Computed values

compound & symmetry & system & method & density of states within about 0.4 eV of the Fermi energy [states/eV per atom] \\
\hline
tetragonal HfSeTa & P4/nmm & niobium substitutional on tantalum (NbTa), 1/8 substitution & r2SCAN+D3(BJ)-ATM & 0.533 \\